Computed values

With rev-vdW-DF2, we obtain for an ordered monolayer of the carboxylic acid C13H26O2 (R-COOH → RCOO* + ½ H2, R = dodecyl) on unmodified copper (100) (5.26 molecules per nm², 2 per cell) (remark: this kind of calculation missed its lab check; such changes were mostly too negative) a change in work function on coating of -0.82 eV.

With BEEF-vdW on rev-vdW-DF2 geometries, we obtain for an ordered monolayer of the carboxylic acid C13H10O2 (R-COOH → RCOO* + ½ H2, R = biphenyl-4-yl) on bare Mo(110) (4.09 molecules per nm², 2 per cell) (remark: this kind of calculation missed its lab check; such changes were mostly too negative; a carboxylate has bent over, and binds through its carbon too) a change in work function on coating of -0.77 eV.

Calculations on an ordered monolayer of the phosphonic acid C11H25O3P (R-PO(OH)2 → RPO3H* + H*, R = undecyl, H* on a surface anion) on bare (-111)-oriented monoclinic HfO2 surface (2.29 molecules per nm², 1 per cell) with optB88-vdW on rev-vdW-DF2 geometries (remark: this kind of calculation missed its lab check; such changes were mostly too negative; protons moved, so the layer isn't quite the equation's product) yield a change in work function on coating (the step in the vacuum level, with no band bending) of -1.35 eV.

Calculations on an ordered monolayer of the silanetriol C12H12O3Si (O-H* + R-Si(OH)3 → O-Si(OH)2R* + H2O, R = biphenyl-4-yl) on hydroxylated α-Al2O3(0001) surface with 15.3 bridging OH groups per nm² (3.41 molecules per nm², 2 per cell) with optB88-vdW on rev-vdW-DF2 geometries (remark: this kind of calculation missed its lab check; such changes were mostly too negative; the silanes aren't cross-linked) yield a change in work function on coating (the step in the vacuum level, with no band bending) of 0.53 eV.